{"compound": "Ag2GeTe3", "space_group": "Cmc21", "method": "DFT-PBEsol", "G_VRH [GPa]": 14.45, "VRH Young's modulus [GPa]": 39.36, "polycrystalline Poisson's ratio ν (Hill average)": 0.362, "longitudinal acoustic velocity (polycrystalline average) [km/s]": 3.301, "speed of sound (shear waves, polycrystal) [km/s]": 1.535, "ΘD (elastic) [K]": 165.1}